Computed values

According to ωB97X-D3(BJ), gaseous B(OH2) (name: aquaboron) (remark: the neutral has a lower form) has an internuclear separation R(B–O) of 1.761 Å. At the B3LYP-D4/C-PCM level, the second transition state in the aqueous cleavage of the B-O bond of [B(OH)3-OSiH3]⁻ (a cluster model of borosilicate glass) by acid hydrolysis with H3O⁺ (3 further explicit waters, etchant at 1 mol/L, dissociative path; at this point: B-O forms) shows a B(central)–O(leaving) bond length of 3.786 Å, a magnitude of the imaginary vibrational frequency of 235 cm⁻¹, an incipient B–O bond length of 2.020 Å and an attack angle relative to the bond to the leaving group of 45 degrees. According to B3LYP-D4/C-PCM, the second intermediate in the aqueous cleavage of the B-O bond of B(OH)2-OPO(OH)2 (a cluster model of borophosphosilicate glass) by acid hydrolysis with H3O⁺ (3 further explicit waters, etchant at 1 mol/L, associative path; at this point: adduct) has a B(central)–O(leaving) bond length of 1.542 Å. According to B3LYP-D4/C-PCM, the third transition state in the aqueous cleavage of the B-O bond of B(OH)F-OSi(OH)3 (a cluster model of borosilicate glass) by water (3 further explicit waters, in pure water, associative path; at this point: H transfer) has a B(central)–O(leaving) bond length of 1.568 Å and a magnitude of the imaginary vibrational frequency of 496 cm⁻¹. At the B3LYP-D4/C-PCM level, the second transition state in the aqueous cleavage of the B-O bond of B(OH)2-OSi(OH)3 (a cluster model of borosilicate glass) by acid hydrolysis with H3O⁺ (3 further explicit waters, etchant at 1 mol/L, associative path; at this point: H transfer) shows a B(central)–O(leaving) bond length of 1.540 Å and a magnitude of the imaginary vibrational frequency of 368 cm⁻¹. According to B3LYP-D4/C-PCM, the first intermediate in the aqueous cleavage of the B-O bond of B(OH)2-OPO(OH)2 (a cluster model of borophosphosilicate glass) by acid hydrolysis with H3O⁺ (3 further explicit waters, etchant at 1 mol/L, associative path; at this point: adduct) has a B(central)–O(leaving) bond length of 1.491 Å. According to B3LYP-D4/C-PCM, the first intermediate in the aqueous cleavage of the B-O bond of B(OH)2-OSi(OH)3 (a cluster model of borosilicate glass) by H2F3⁻ (3 further explicit waters, etchant at 1 mol/L, associative path; at this point: adduct) has a B(central)–O(leaving) bond length of 1.447 Å, a new B–F bond length of 1.445 Å and a ∠(new ligand–central atom–leaving group) of 110 degrees. At the ωB97X-D3(BJ) level, the gas-phase protolysis BBr3 + CH3OH → BBr2OCH3 + HBr shows a new B–O bond length in the first product of 1.33 Å, a Mayer bond order of the new B-O bond in the first product of 1.51, a net atomic charge of B in the first product by Hirshfeld partitioning of 0.17 e, a H-Br bond length in the second product (bond formed by the reaction) of 1.42 Å and a H-Br Mayer BO (bond formed, product 2) of 0.99. According to B3LYP-D4/C-PCM, the first intermediate in the aqueous cleavage of the B-O bond of B(OH)2-OSi(OH)3 (a cluster model of borosilicate glass) by two HF (3 further explicit waters, etchant at 1 mol/L, its parts already together, associative path; at this point: adduct) has a B(central)–O(leaving) bond length of 1.438 Å, a new B–F bond length of 1.436 Å and a ∠(new ligand–central atom–leaving group) of 112 degrees. At the B3LYP-D4/C-PCM level, the second intermediate in the aqueous cleavage of the B-O bond of B(OH)2-OSi(OH)3 (a cluster model of borosilicate glass) by acetic acid (3 further explicit waters, etchant at 1 mol/L, associative path; at this point: adduct) shows a B(central)–O(leaving) bond length of 1.582 Å. At the PBE0-D3(BJ) level, gaseous [B(OMe)3]2 shows a d(B-O), centre to ligand of 1.363 Å, an IAO partial charge of the central B atom of 0.67 e, a q_Bader(B), central atom of 2.38 e and a distance between the two central atoms of 3.272 Å. According to B3LYP-D4/C-PCM, the intermediate in the aqueous cleavage of the B-O bond of B(OH)2-OPO(OH)2 (a cluster model of borophosphosilicate glass) by F⁻ (3 further explicit waters, etchant at 1 mol/L, associative path; at this point: adduct) has a B(central)–O(leaving) bond length of 1.509 Å, a new B–F bond length of 1.427 Å and a ∠(new ligand–central atom–leaving group) of 105 degrees. At the B3LYP-D4/C-PCM level, the second intermediate in the aqueous cleavage of the B-O bond of B(OH)F-OSi(OH)3 (a cluster model of borosilicate glass) by acid hydrolysis with H3O⁺ (3 further explicit waters, etchant at 1 mol/L, associative path; at this point: adduct) shows a B(central)–O(leaving) bond length of 1.598 Å. At the B3LYP-D4/C-PCM level, the second transition state in the aqueous cleavage of the B-O bond of B(OH)2-OSi(OH)3 (a cluster model of borosilicate glass) by water (helped by HF) (3 further explicit waters, etchant at 1 mol/L, associative path; at this point: B-O breaks and 3 H transfers) shows a B(central)–O(leaving) bond length of 1.612 Å and a magnitude of the imaginary vibrational frequency of 448 cm⁻¹. At the B3LYP-D4/C-PCM level, the intermediate in the aqueous cleavage of the B-O bond of B(OH)2-OSi(OH)3 (a cluster model of borosilicate glass) by acid hydrolysis with H3O⁺ (no further explicit waters, etchant at 1 mol/L, associative path; at this point: adduct) shows a B(central)–O(leaving) bond length of 1.690 Å. At the ωB97X-D3(BJ) level, gaseous B(OH)2 (name: dihydroxoboron) shows a B(center)–O(ligand) distance of 1.354 Å and an O-B-O bond angle of 121 degrees. According to B3LYP-D4/C-PCM, the intermediate in the aqueous cleavage of the B-O bond of B(OH)2-OB(OH)2 (a cluster model of B2O3) by F⁻ (3 further explicit waters, etchant at 1 mol/L, associative path; at this point: adduct) has a B(central)–O(leaving) bond length of 1.479 Å, a new B–F bond length of 1.444 Å and a ∠(new ligand–central atom–leaving group) of 106 degrees. At the ωB97X-D3(BJ) level, the reactant complex of the gas-phase ligand exchange Cu(acac)2 + BH3 → CuH(acac) + BH2OC(CH3)(CHC(CH3)(O)) (doublet; acac: acetylacetonate) shows a B–O distance (bond formed in the reaction) of 3.07 Å and a boron-oxygen bond order from Mayer analysis for the bond that the reaction forms of 0.00. At the B3LYP-D4/C-PCM level, the second intermediate in the aqueous cleavage of the B-O bond of B(OH)2-OSi(OH)3 (a cluster model of borosilicate glass) by H2PO4⁻ (3 further explicit waters, etchant at 1 mol/L, associative path; at this point: adduct) shows a B(central)–O(leaving) bond length of 1.646 Å. According to ωB97X-D3(BJ), an intermediate of the gas-phase ligand exchange Al(CH3CH(CH3)O)(CH3)2 + BH3 → AlH(CH3)2 + BH2OCH(CH3)2 (singlet, with both the old and the new bonds) has a B–O distance (bond formed in the reaction) of 1.55 Å and a boron-oxygen bond order from Mayer analysis for the bond that the reaction forms of 0.65. According to B3LYP-D4/C-PCM, the second transition state in the aqueous cleavage of the B-O bond of [B(OH)3-OH]⁻ by HF (3 further explicit waters, etchant at 1 mol/L, dissociative path; at this point: B-F forms) has a B(central)–O(leaving) bond length of 3.551 Å, a magnitude of the imaginary vibrational frequency of 238 cm⁻¹, an incipient B–F bond length of 1.938 Å and an attack angle relative to the bond to the leaving group of 83 degrees. At the B3LYP-D4/C-PCM level, the second transition state in the aqueous cleavage of the B-O bond of BF2-OSi(OH)3 (a cluster model of borosilicate glass) by water (helped by H3PO4) (3 further explicit waters, etchant at 1 mol/L, associative path; at this point: 2 H transfers) shows a B(central)–O(leaving) bond length of 1.526 Å and a magnitude of the imaginary vibrational frequency of 642 cm⁻¹. At the B3LYP-D4/C-PCM level, the intermediate in the aqueous cleavage of the B-O bond of [B(OH)3-OSiH3]⁻ (a cluster model of borosilicate glass) by HF2⁻ (3 further explicit waters, etchant at 1 mol/L, dissociative path; at this point: with the bond broken and nothing in its place) (remark: continuum solvation is poor at so high a charge) shows a B(central)–O(leaving) bond length of 4.471 Å. At the B3LYP-D4/C-PCM level, the first intermediate in the aqueous cleavage of the B-O bond of B(OH)2-OPO(OH)2 (a cluster model of borophosphosilicate glass) by OH⁻ (3 further explicit waters, etchant at 1 mol/L, associative path; at this point: adduct) shows a B(central)–O(leaving) bond length of 1.476 Å. According to B3LYP-D4/C-PCM, the first intermediate in the aqueous cleavage of the B-O bond of B(OH)2-OSi(OH)3 (a cluster model of borosilicate glass) by water (helped by ethylenediamine) (3 further explicit waters, etchant at 1 mol/L, associative path; at this point: adduct) has a B(central)–O(leaving) bond length of 1.429 Å. According to ωB97X-D3(BJ), gaseous BOCl2⁻ (singlet, anion of: dichlorooxoboron) has an internuclear separation R(B–O) of 1.251 Å, a B(center)–Cl(ligand) distance of 1.872 Å, a Cl-B-Cl bond angle of 108 degrees and a Cl-B-O bond angle of 126 degrees. At the B3LYP-D4/C-PCM level, the first transition state in the aqueous cleavage of the B-O bond of BF2-OSi(OH)3 (a cluster model of borosilicate glass) by acid hydrolysis with H3O⁺ (3 further explicit waters, etchant at 1 mol/L, associative path; at this point: B-O forms and H transfer) shows a B(central)–O(leaving) bond length of 1.339 Å and a magnitude of the imaginary vibrational frequency of 401 cm⁻¹. At the B3LYP-D4/C-PCM level, the second intermediate in the aqueous cleavage of the B-O bond of B(OH)2-OSi(OH)3 (a cluster model of borosilicate glass) by water (helped by H2PO4⁻) (3 further explicit waters, etchant at 1 mol/L, associative path; at this point: adduct) shows a B(central)–O(leaving) bond length of 1.456 Å. At the B3LYP-D4/C-PCM level, the third transition state in the aqueous cleavage of the B-O bond of B(OH)2-OSi(OH)3 (a cluster model of borosilicate glass) by HF with HCl (3 further explicit waters, etchant at 1 mol/L, its parts already together, associative path; at this point: B-O breaks) shows a B(central)–O(leaving) bond length of 2.004 Å and a magnitude of the imaginary vibrational frequency of 183 cm⁻¹. According to B3LYP-D4/C-PCM, the second transition state in the aqueous cleavage of the B-O bond of [B(OH)3-OSiH3]⁻ (a cluster model of borosilicate glass) by F⁻ (3 further explicit waters, etchant at 1 mol/L, dissociative path; at this point: B-F forms) (remark: continuum solvation is poor at so high a charge) has a B(central)–O(leaving) bond length of 3.525 Å, a magnitude of the imaginary vibrational frequency of 250 cm⁻¹, an incipient B–F bond length of 1.969 Å and an attack angle relative to the bond to the leaving group of 81 degrees. According to B3LYP-D4/C-PCM, the first transition state in the aqueous cleavage of the B-O bond of B(OH)2-OPO(OH)2 (a cluster model of borophosphosilicate glass) by water (helped by H3PO4) (3 further explicit waters, etchant at 1 mol/L, associative path; at this point: B-O forms) has a B(central)–O(leaving) bond length of 1.433 Å, a magnitude of the imaginary vibrational frequency of 210 cm⁻¹, an incipient B–O bond length of 1.988 Å and an attack angle relative to the bond to the leaving group of 94 degrees. At the B3LYP-D4/C-PCM level, the first transition state in the aqueous cleavage of the B-O bond of B(OH)F-OSi(OH)3 (a cluster model of borosilicate glass) by water (helped by H3PO4) (3 further explicit waters, etchant at 1 mol/L, associative path; at this point: B-O forms) shows a B(central)–O(leaving) bond length of 1.384 Å, a magnitude of the imaginary vibrational frequency of 240 cm⁻¹, an incipient B–O bond length of 1.980 Å and an attack angle relative to the bond to the leaving group of 99 degrees.